| Crystal | Space group | Theory | Average volume per atom [Å3/atom] |
|---|---|---|---|
| Mg2Al2S2Se3 | P-3m1 | rVV10 | 22.7 |
| Li4 Ra1 Sb2 | R-3m, rhombohedral | PET-MAD-S 1.6 (machine-learned potential) | 25.9 |
| Ni1 Sn2 | Fm-3m, cubic | DFT-LDA | 19.3 |
| CuIrSiS4 | Imma | r2SCAN+D3(BJ) | 16.4 |